Relaxed structures from a DFT study of an ordered monolayer of the thiol C6H6S (R-SH → RS* + ½ H2, R = phenyl) on bare Ni(111)

They can include metastable forms, forms that only their symmetry keeps from distorting, and reference structures, such as a clean host or a free molecule. Many lattices were held, and may come from another functional. Learned potentials proposed many of the starting structures, and made any amorphous part.

A slab (12 C, 10 H, 32 Ni and 2 S atoms, net moment 19.6 μB), relaxed in rev-vdW-DF2 with the first 16 atoms held:
56
Lattice="-9.8011 0 0 0 -4.244 0 0 0 30" pbc="T T F"
Ni -7.351 -2.829 1
Ni -4.901 -2.829 1
Ni -2.45 -2.829 1
Ni 0 -2.829 1
Ni -8.576 -0.707 1
Ni -6.126 -0.707 1
Ni -3.675 -0.707 1
Ni -1.225 -0.707 1
Ni -8.576 -3.537 3.001
Ni -6.126 -3.537 3.001
Ni -3.675 -3.537 3.001
Ni -1.225 -3.537 3.001
Ni -7.351 -1.415 3.001
Ni -4.901 -1.415 3.001
Ni -2.45 -1.415 3.001
Ni 0 -1.415 3.001
Ni -9.797 -4.243 5.01
Ni -4.893 -4.239 5.025
Ni -2.453 -4.238 5.029
Ni -8.573 -2.117 5.03
Ni -6.129 -2.131 5.03
Ni -3.674 -2.116 5.007
Ni -1.22 -2.129 5.03
Ni -7.348 -0.001 5.013
Ni -6.119 -0.711 6.985
Ni -1.221 -0.709 6.988
Ni -7.305 -2.818 7.066
Ni -4.934 -2.843 7.061
Ni -2.41 -2.84 7.062
Ni -0.042 -2.821 7.059
Ni -8.574 -0.754 7.061
Ni -3.669 -0.676 7.071
S -8.628 -3.549 8.653
S -3.729 -2.126 8.668
H -0.996 -2.468 10.226
H -5.907 -3.166 10.253
C -9.065 -3.754 10.369
C -4.172 -1.883 10.377
H -7.398 -0.839 10.764
H -2.5 -0.554 10.752
C -0.376 -3.079 10.889
C -5.285 -2.546 10.907
C -3.355 -1.082 11.186
C -8.251 -0.301 11.19
C -0.66 -3.19 12.251
C -5.568 -2.415 12.267
C -3.651 -0.962 12.543
C -8.549 -0.401 12.548
H -6.428 -2.945 12.684
H -1.518 -2.652 12.66
C -9.649 -3.967 13.082
C -4.753 -1.629 13.087
H -7.922 -1.025 13.189
H -3.023 -0.329 13.175
H -0.074 -4.048 14.148
H -4.979 -1.532 14.152

A slab (12 C, 10 H, 32 Ni and 2 S atoms, net moment 19.4 μB), relaxed in rev-vdW-DF2 with the first 16 atoms held:
56
Lattice="-1.2251 6.366 0 -6.1257 -2.122 0 0 0 30" pbc="T T F"
Ni -6.126 -0.707 1
Ni -3.675 -0.707 1
Ni -4.901 1.415 1
Ni -2.45 1.415 1
Ni -6.126 3.537 1
Ni -3.675 3.537 1
Ni -1.225 3.537 1
Ni -2.45 5.659 1
Ni -4.901 -1.415 3.001
Ni -6.126 0.707 3.001
Ni -3.675 0.707 3.001
Ni -1.225 0.707 3.001
Ni -4.901 2.829 3.001
Ni -2.45 2.829 3.001
Ni -3.675 4.951 3.001
Ni -1.225 4.951 3.001
Ni -4.894 -0.001 5.033
Ni -2.45 -0.004 5.02
Ni -0.009 0.006 5.049
Ni -6.125 2.121 5.018
Ni -3.681 2.129 5.04
Ni -1.222 2.125 5.012
Ni -4.899 4.246 5.013
Ni -2.442 4.244 5.036
Ni -2.44 1.412 6.988
Ni -6.121 3.536 6.992
Ni -6.133 -0.737 7.078
Ni -3.712 -0.703 7.063
Ni -4.839 1.433 7.072
Ni -3.674 3.505 7.071
Ni -1.25 3.537 7.067
Ni -2.4 5.668 7.093
S -6.038 0.682 8.7
S -3.663 4.911 8.698
H -2.66 2.344 9.748
H -6.02 -2.061 9.764
C -5.775 0.011 10.342
C -3.424 4.274 10.357
C -5.868 -1.364 10.596
C -2.896 2.999 10.593
H -2.99 -0.275 11.217
H -5.498 1.99 11.171
C -5.572 0.922 11.388
C -3.773 5.113 11.422
C -5.778 -1.817 11.913
C -2.681 2.588 11.908
H -2.237 1.609 12.1
H -7.083 3.479 12.119
C -5.479 0.453 12.699
C -3.568 4.682 12.732
C -5.594 -0.914 12.965
C -3.011 3.425 12.978
H -5.323 1.165 13.514
H -3.841 5.338 13.562
H -5.531 -1.281 13.993
H -2.83 3.095 14.005

A slab (12 C, 10 H, 32 Ni and 2 S atoms, net moment 19.8 μB), relaxed in rev-vdW-DF2 with the first 16 atoms held:
56
Lattice="-7.3508 4.244 0 -2.4503 -4.244 0 0 0 30" pbc="T T F"
Ni -2.45 -2.829 1
Ni -6.126 -0.707 1
Ni -3.675 -0.707 1
Ni -1.225 -0.707 1
Ni -7.351 1.415 1
Ni -4.901 1.415 1
Ni -2.45 1.415 1
Ni -6.126 3.537 1
Ni -4.901 -1.415 3.001
Ni -2.45 -1.415 3.001
Ni -8.576 0.707 3.001
Ni -6.126 0.707 3.001
Ni -3.675 0.707 3.001
Ni -1.225 0.707 3.001
Ni -7.351 2.829 3.001
Ni -4.901 2.829 3.001
Ni -6.121 -2.117 5.02
Ni -3.671 -2.126 5.031
Ni -7.345 -0.002 5.031
Ni -4.901 0.003 5.01
Ni -2.46 0.007 5.041
Ni -0.003 -0.001 5.01
Ni -8.578 2.116 5.02
Ni -6.137 2.127 5.041
Ni -1.229 -0.719 6.986
Ni -4.893 1.423 6.985
Ni -2.482 -2.836 7.069
Ni -6.137 -0.676 7.069
Ni -3.652 -0.692 7.054
Ni -7.308 1.427 7.092
Ni -2.439 1.371 7.092
Ni -6.128 3.509 7.054
S -4.828 -1.398 8.724
S -8.555 0.636 8.725
H -2.17 -0.292 9.488
H -5.74 2.023 9.484
C -4.009 -1.102 10.301
C -8.404 -0.224 10.301
C -2.725 -0.551 10.396
C -5.791 2.633 10.394
H -5.727 -1.859 11.371
H -8.606 1.64 11.373
C -4.727 -1.433 11.458
C -8.475 0.561 11.459
C -2.169 -0.334 11.658
H -1.167 0.093 11.732
H -5.568 0.959 11.727
C -5.698 2.04 11.654
C -4.158 -1.213 12.713
C -8.379 -0.043 12.713
C -2.878 -0.662 12.817
C -5.767 2.817 12.815
H -4.725 -1.478 13.611
H -8.431 0.579 13.611
H -2.43 -0.486 13.799
H -5.693 2.34 13.796

A slab (12 C, 10 H, 40 Ni and 2 S atoms, net moment 23.7 μB), relaxed in rev-vdW-DF2 with the first 20 atoms held:
64
Lattice="-12.2514 0 0 0 -4.244 0 0 0 30" pbc="T T F"
Ni -9.801 -2.829 1
Ni -7.351 -2.829 1
Ni -4.901 -2.829 1
Ni -2.45 -2.829 1
Ni 0 -2.829 1
Ni -11.026 -0.707 1
Ni -8.576 -0.707 1
Ni -6.126 -0.707 1
Ni -3.675 -0.707 1
Ni -1.225 -0.707 1
Ni -11.026 -3.537 3.001
Ni -8.576 -3.537 3.001
Ni -6.126 -3.537 3.001
Ni -3.675 -3.537 3.001
Ni -1.225 -3.537 3.001
Ni -9.801 -1.415 3.001
Ni -7.351 -1.415 3.001
Ni -4.901 -1.415 3.001
Ni -2.45 -1.415 3.001
Ni 0 -1.415 3.001
Ni -12.248 -4.236 5.024
Ni -4.914 -4.239 5.045
Ni -11.031 -2.114 5.008
Ni -8.577 -2.101 5.007
Ni -6.122 -2.107 5.003
Ni -3.678 -2.112 5.001
Ni -1.224 -2.12 4.999
Ni -2.456 -0.009 5.035
Ni -7.352 -4.234 5.054
Ni -9.788 -0.011 5.059
Ni -9.801 -2.809 6.957
Ni -7.36 -2.788 6.982
Ni -4.872 -2.834 7.017
Ni -2.443 -2.835 6.97
Ni -0.014 -2.844 7.039
Ni -1.25 -0.7 7.045
Ni -10.999 -0.659 7.078
Ni -6.13 -0.651 7.112
Ni -3.656 -0.696 7.086
Ni -8.588 -0.671 7.196
H -7.276 -2.75 8.711
S -0.035 -1.31 8.721
S -4.506 -1.718 8.838
C -7.329 -1.612 8.779
H -9.468 -1.755 9.232
C -8.579 -1.119 9.322
C -6.094 -1.004 9.26
H -2.26 -3.777 9.479
C -0.51 -0.528 10.267
C -8.579 -0.11 10.303
C -6.146 -0.045 10.289
C -1.647 -3.961 10.369
H -9.531 -4.017 10.721
H -5.208 -3.898 10.692
C -7.373 -3.851 10.799
H -11.114 -1.463 11.315
C -11.974 -0.792 11.394
C -1.981 -3.399 11.6
H -7.383 -3.099 11.593
H -2.855 -2.744 11.67
C -0.06 -0.217 12.62
C -1.188 -3.641 12.726
H -11.693 -0.419 13.498
H -1.446 -3.183 13.683

A slab (12 C, 10 H, 40 Ni and 2 S atoms, net moment 24.7 μB), relaxed in rev-vdW-DF2 with the first 20 atoms held:
64
Lattice="1.2251 10.61 0 -4.9006 0 0 0 0 30" pbc="T T F"
Ni -2.45 1.415 1
Ni 0 1.415 1
Ni -3.675 3.537 1
Ni -1.225 3.537 1
Ni -2.45 5.659 1
Ni 0 5.659 1
Ni -3.675 7.781 1
Ni -1.225 7.781 1
Ni -2.45 9.903 1
Ni 0 9.903 1
Ni -3.675 0.707 3.001
Ni -1.225 0.707 3.001
Ni -2.45 2.829 3.001
Ni 0 2.829 3.001
Ni -3.675 4.951 3.001
Ni -1.225 4.951 3.001
Ni -2.45 7.073 3.001
Ni 0 7.073 3.001
Ni -3.675 9.195 3.001
Ni -1.225 9.195 3.001
Ni -2.463 0.002 5.03
Ni -0.001 0.003 5.022
Ni -3.681 2.105 5.031
Ni -1.23 2.117 5.014
Ni -2.452 4.247 5.026
Ni -0.009 4.236 5.013
Ni -3.675 6.373 5.023
Ni -1.228 6.362 5.02
Ni -2.449 8.485 5.018
Ni 0.016 8.482 5.017
Ni -3.688 3.535 6.978
Ni 0.006 5.647 6.997
Ni -1.179 7.75 7.016
Ni -0.008 9.894 6.974
Ni -2.48 1.401 7.082
Ni 0.019 1.386 7.088
Ni -1.231 3.588 7.062
Ni -2.477 5.651 7.077
Ni -3.673 7.769 7.12
Ni -2.484 9.894 7.071
S -1.247 2.124 8.696
S -1.996 8.648 8.778
H -2.021 5.727 8.887
C -3.02 6.095 9.248
C -3.216 7.496 9.414
H -3.686 4.119 9.806
H -3.302 0.462 9.897
C -3.859 5.192 9.936
C 0.697 7.959 10.308
C -1.569 1.643 10.396
H 0.559 9.036 10.448
C -2.637 0.791 10.698
C 0.049 5.667 10.791
C -0.105 7.05 10.99
H 0.12 2.758 11.171
H -0.598 4.968 11.327
C -0.727 2.115 11.413
H -0.873 7.42 11.675
C -2.832 0.374 12.015
H -2.433 10.305 12.243
C -0.956 1.72 12.732
C -1.999 0.839 13.036
H -0.296 2.086 13.522
H -2.163 0.52 14.067

A slab (12 C, 10 H, 40 Ni and 2 S atoms, net moment 25 μB), relaxed in rev-vdW-DF2 with the first 20 atoms held:
64
Lattice="1.2251 10.61 0 -4.9006 0 0 0 0 30" pbc="T T F"
Ni -2.45 1.415 1
Ni 0 1.415 1
Ni -3.675 3.537 1
Ni -1.225 3.537 1
Ni -2.45 5.659 1
Ni 0 5.659 1
Ni -3.675 7.781 1
Ni -1.225 7.781 1
Ni -2.45 9.903 1
Ni 0 9.903 1
Ni -3.675 0.707 3.001
Ni -1.225 0.707 3.001
Ni -2.45 2.829 3.001
Ni 0 2.829 3.001
Ni -3.675 4.951 3.001
Ni -1.225 4.951 3.001
Ni -2.45 7.073 3.001
Ni 0 7.073 3.001
Ni -3.675 9.195 3.001
Ni -1.225 9.195 3.001
Ni -2.461 0.003 5.026
Ni 0 0 5.029
Ni -3.683 2.108 5.033
Ni -1.228 2.119 5.014
Ni -2.448 4.236 5.019
Ni -0.006 4.234 5.025
Ni -3.676 6.367 5.009
Ni -1.222 6.369 5.019
Ni -2.444 8.487 5.022
Ni 0.005 8.482 5.015
Ni -3.678 3.556 7.004
Ni -2.458 5.653 7
Ni 0.014 5.658 7.006
Ni -3.667 7.752 7.04
Ni -0.009 9.879 6.976
Ni -2.48 1.394 7.057
Ni 0.02 1.378 7.072
Ni -1.225 3.6 7.09
Ni -1.2 7.728 7.073
Ni -2.492 9.882 7.08
S -1.294 2.154 8.672
S -1.815 8.805 8.824
H -2.06 5.989 9.537
C -2.992 7.919 9.854
H -3.419 0.656 9.964
C -2.837 6.542 10.077
C -1.912 2.153 10.351
H 0.83 9.719 10.395
C 0.955 8.648 10.58
C -2.947 1.285 10.723
H -0.508 3.672 10.972
C -3.653 5.897 11.007
H -3.515 4.827 11.178
C -1.304 2.995 11.289
C 0.147 7.993 11.51
C 0.288 6.618 11.724
C -3.358 1.249 12.055
H -0.613 8.56 12.056
H -4.167 0.576 12.35
H -0.356 6.112 12.447
C -1.733 2.956 12.616
C -2.751 2.079 13.004
H -1.264 3.613 13.354
H -3.078 2.048 14.045

A slab (6 C, 5 H, 24 Ni and 1 S atoms, net moment 14.4 μB), relaxed in rev-vdW-DF2 with the first 12 atoms held:
36
Lattice="-1.2251 6.366 0 -4.9006 0 0 0 0 30" pbc="T T F"
Ni -4.901 1.415 1
Ni -2.45 1.415 1
Ni -3.675 3.537 1
Ni -1.225 3.537 1
Ni -4.901 5.659 1
Ni -2.45 5.659 1
Ni -3.675 0.707 3.001
Ni -1.225 0.707 3.001
Ni -4.901 2.829 3.001
Ni -2.45 2.829 3.001
Ni -3.675 4.951 3.001
Ni -1.225 4.951 3.001
Ni -3.669 2.11 5.01
Ni -2.431 4.244 4.99
Ni -4.896 4.254 5.007
Ni -6.119 6.363 5.005
Ni -2.452 0.003 5.063
Ni -1.241 2.106 5.072
Ni -3.653 3.535 6.931
Ni -4.897 1.415 7.012
Ni -1.184 3.508 7.046
Ni -2.461 5.658 7.018
Ni -4.853 5.638 7.107
Ni -2.468 1.426 7.228
H -4.97 1.371 8.754
S -1.516 4.809 8.768
C -3.916 0.931 8.856
H -3.116 2.9 9.316
C -5.098 5.907 9.267
C -2.948 1.825 9.425
C -4.196 5.501 10.267
C -2.032 1.374 10.389
H -4.216 4.464 10.611
C -2.064 0.044 10.819
H -1.335 2.087 10.838
H -2.601 6.074 11.598

A slab (6 C, 5 H, 24 Ni and 1 S atoms, net moment 13.7 μB), relaxed in rev-vdW-DF2 with the first 12 atoms held:
36
Lattice="-7.3508 0 0 0 -4.244 0 0 0 30" pbc="T T F"
Ni -4.901 -2.829 1
Ni -2.45 -2.829 1
Ni 0 -2.829 1
Ni -6.126 -0.707 1
Ni -3.675 -0.707 1
Ni -1.225 -0.707 1
Ni -6.126 -3.537 3.001
Ni -3.675 -3.537 3.001
Ni -1.225 -3.537 3.001
Ni -4.901 -1.415 3.001
Ni -2.45 -1.415 3.001
Ni 0 -1.415 3.001
Ni -4.902 -4.227 5.001
Ni -2.449 -4.233 4.998
Ni -0.004 -4.234 4.994
Ni -6.115 -2.138 5.05
Ni -3.68 -2.118 5.046
Ni -1.238 -2.116 5.037
Ni -6.121 -0.713 6.945
Ni -3.688 -0.681 6.971
Ni -1.199 -0.715 7.012
Ni -7.337 -2.813 7.072
Ni -2.459 -2.78 7.085
Ni -4.913 -2.813 7.19
H -3.609 -0.654 8.693
C -3.694 -3.759 8.76
S -0.895 -3.808 8.821
H -5.808 -3.987 9.227
C -2.482 -3.12 9.246
C -4.955 -3.307 9.298
C -4.994 -2.298 10.278
C -2.565 -2.158 10.27
H -5.961 -1.998 10.691
H -1.641 -1.73 10.667
C -3.807 -1.756 10.775
H -3.841 -1.002 11.565

A slab (6 C, 5 H, 24 Ni and 1 S atoms, net moment 14.5 μB), relaxed in rev-vdW-DF2 with the first 12 atoms held:
36
Lattice="-1.2251 6.366 0 -4.9006 0 0 0 0 30" pbc="T T F"
Ni -4.901 1.415 1
Ni -2.45 1.415 1
Ni -3.675 3.537 1
Ni -1.225 3.537 1
Ni -4.901 5.659 1
Ni -2.45 5.659 1
Ni -3.675 0.707 3.001
Ni -1.225 0.707 3.001
Ni -4.901 2.829 3.001
Ni -2.45 2.829 3.001
Ni -3.675 4.951 3.001
Ni -1.225 4.951 3.001
Ni -2.453 0.001 5.048
Ni -3.662 2.125 4.998
Ni -1.224 2.14 5.018
Ni -4.912 4.24 5.047
Ni -2.453 4.247 5.022
Ni -1.228 6.362 5.003
Ni -4.89 1.418 6.949
Ni -3.721 3.545 7.029
Ni -4.91 5.678 7.036
Ni -2.42 1.4 7.059
Ni -1.212 3.543 7.143
Ni -2.433 5.667 7.054
S -2.812 2.682 8.791
H -2.83 5.616 8.788
C -1.778 5.265 9.048
H -4.761 0.905 9.449
C -1.604 3.877 9.361
C -5.816 6.212 9.658
C -5.552 3.507 10.335
H -0.567 2.458 10.625
C -4.844 5.818 10.571
C -4.734 4.463 10.928
H -2.967 0.201 11.028
H -3.998 4.154 11.674
